DFT results

Crystal; Space group; System; Theory; Remark; Result
SnSeS; P63mc, hexagonal; 600 K; r2SCAN+rVV10; -; "lattice thermal conductivity κL in the a direction 5.2 W/m-K; lattice thermal conductivity along the b axis 5.2 W/m-K; lattice thermal conductivity along the c axis 0.73 W/m-K"
PtGe2Te2S2; C2/m; at 300 K; r2SCAN+rVV10; -; "phononic part of the thermal conductivity 11 W/m-K; κL (isotopically pure) 11 W/m-K; κ_lat (grain size 100 nm) 5.7 W/m-K; lattice heat diffusivity 6.6 mm²/s; volumetric heat capacity at constant volume 1.64 MJ/(m³ K); anharmonic phonon line width in % of frequency (heat-capacity-weighted average) 0.65"
Sr2SnO4; P42/ncm; at 300 K; r2SCAN; -; "lattice thermal conductivity κL in the a direction 2.7 W/m-K; lattice thermal conductivity along the b axis 2.7 W/m-K; lattice thermal conductivity along the c axis 1.7 W/m-K"
Mn2FeGe5; P-4n2, tetragonal; 300 K; r2SCAN; "metallic, and in good metals electrons carry most of the heat; the lattice part leaves out scattering by electrons, so may be too high"; "phononic part of the thermal conductivity 2.0 W/m-K; κL (isotopically pure) 2.0 W/m-K; κ_lat (grain size 100 nm) 1.6 W/m-K; lattice heat diffusivity 0.74 mm²/s; volumetric heat capacity at constant volume 2.67 MJ/(m³ K); anharmonic phonon line width in % of frequency (heat-capacity-weighted average) 2.2"
ordered Ba0.5Sr0.5S; R-3m, rhombohedral; 600 K; r2SCAN+rVV10; -; "lattice thermal conductivity κL in the a direction 2.8 W/m-K; lattice thermal conductivity along the b axis 2.8 W/m-K; lattice thermal conductivity along the c axis 2.9 W/m-K"
zinc tin arsenide (ZnSnAs2); P-4m2, tetragonal; 600 K; r2SCAN+rVV10; -; "phononic part of the thermal conductivity 9.3 W/m-K; κL (isotopically pure) 9.5 W/m-K; κ_lat (grain size 100 nm) 4.8 W/m-K; lattice heat diffusivity 5.7 mm²/s; volumetric heat capacity at constant volume 1.64 MJ/(m³ K); anharmonic phonon line width in % of frequency (heat-capacity-weighted average) 2.5"
NiPtF6; R-3, rhombohedral; 600 K; r2SCAN+U; -; "phononic part of the thermal conductivity 5.2 W/m-K; κL (isotopically pure) 5.2 W/m-K; κ_lat (grain size 100 nm) 4.2 W/m-K; lattice heat diffusivity 1.6 mm²/s; volumetric heat capacity at constant volume 3.26 MJ/(m³ K); anharmonic phonon line width in % of frequency (heat-capacity-weighted average) 5.1"
Fe(SeO3)F; P21/c, monoclinic; 300 K; r2SCAN+U; -; "lattice thermal conductivity κL in the a direction 4.3 W/m-K; lattice thermal conductivity along the b axis 3.9 W/m-K; lattice thermal conductivity along the c axis 5.7 W/m-K"
MgSnAsP; Cc, monoclinic; 600 K; r2SCAN+rVV10; -; "phononic part of the thermal conductivity 5.9 W/m-K; κL (isotopically pure) 5.9 W/m-K; κ_lat (grain size 100 nm) 3.1 W/m-K; lattice heat diffusivity 3.8 mm²/s; volumetric heat capacity at constant volume 1.55 MJ/(m³ K); anharmonic phonon line width in % of frequency (heat-capacity-weighted average) 2.2"
Ni5O8; C2/m, monoclinic; 600 K; r2SCAN+U; -; "lattice thermal conductivity κL in the a direction 9.0 W/m-K; lattice thermal conductivity along the b axis 20 W/m-K; lattice thermal conductivity along the c axis 19 W/m-K"
RhAsSe; P213, cubic; 300 K; r2SCAN; -; "phononic part of the thermal conductivity 27 W/m-K; κL (isotopically pure) 29 W/m-K; κ_lat (grain size 100 nm) 14 W/m-K; lattice heat diffusivity 12 mm²/s; volumetric heat capacity at constant volume 2.15 MJ/(m³ K); anharmonic phonon line width in % of frequency (heat-capacity-weighted average) 0.16"
TlCuPO4; C2/c, monoclinic; 300 K; r2SCAN; -; "phononic part of the thermal conductivity 1.1 W/m-K; κL (isotopically pure) 1.1 W/m-K; κ_lat (grain size 100 nm) 0.98 W/m-K; lattice heat diffusivity 0.55 mm²/s; volumetric heat capacity at constant volume 1.98 MJ/(m³ K); anharmonic phonon line width in % of frequency (heat-capacity-weighted average) 3.3"